Compound & Space group & Case & Functional & Result \\
\hline
B2 NiAl & Pm-3m & (110) surface, 12.3 Å film & DFT (PBE) & ⟨d$_{NN}$⟩ 2.476 Å; geometric slab thickness excluding atomic radii 10.40 Å; closest atom–atom distance 2.421 Å \\
Re2WO9 & P-3m1 & - & DFT-LDA & density of states within about 0.4 eV of the Fermi energy 0.184 states/eV per atom; ΔE$_{mix}$ vs. Pm$\bar{3}$m ReO$_{3}$ and Pm$\bar{3}$m WO$_{3}$ -4.397 meV per atom \\